Calculated properties

HfNb₂V₃N₆ (P3m1, #156) (+2% uniaxial strain along [11-20], other dimensions held) was studied in BLYP, where its density of states within about 0.4 eV of the Fermi energy equals 0.417 states/eV per atom. Within GGA-PBE, Ta₄WHf₂C₇ (Cm, #8) is found to have a density of states within about 0.4 eV of the Fermi energy of 0.285 states/eV per atom. Within GGA-PBE, Al6PAs5 (P3m1) is found to have a me* of 0.38 mₑ. HfWO₄ (Pc, #7) (+1% biaxial strain in the (001) plane) was studied in GGA-PBE, where its density of states within about 0.4 eV of the Fermi energy equals 0.367 states/eV per atom, its E_strain equals 2.129 meV per atom and its average in-plane stress (tensile positive) equals 3.177 GPa.